DD-RSH-CAM gives MgGa2SnN4 [No. 121] a bandgap calculated with the DD-RSH-CAM functional of 2.82 eV. DD-RSH-CAM predicts that α-CuInSe2 has a bandgap calculated with the DD-RSH-CAM functional of 1.33 eV. Experiment gives CuInSe2 (I-42d) a band gap of 1.0 eV (chalcopyrite, direct). DD-RSH-CAM predicts that K4Hf5O12 [No. 164] has a bandgap calculated with the DD-RSH-CAM functional of 6.08 eV. DD-RSH-CAM gives ZrS3 [No. 11] a bandgap calculated with the DD-RSH-CAM functional of 2.27 eV. As measured, it has an optical gap of 2.2 eV (ZrSe3 type, optical absorption). DD-RSH-CAM gives ilmenite-type TlSbO3 [No. 148] a bandgap calculated with the DD-RSH-CAM functional of 3.99 eV. DD-RSH-CAM gives Hg3OCl4 [P213] a bandgap calculated with the DD-RSH-CAM functional of 3.93 eV. DD-RSH-CAM gives forsterite (Mg2SiO4) [Pnma] a bandgap calculated with the DD-RSH-CAM functional of 9.11 eV. Measurements on it find a band gap of 8.7 eV (forsterite, 300 K, normal-incidence specular reflectance). DD-RSH-CAM predicts that CuGa5Se8 [No. 111] has a bandgap calculated with the DD-RSH-CAM functional of 1.92 eV.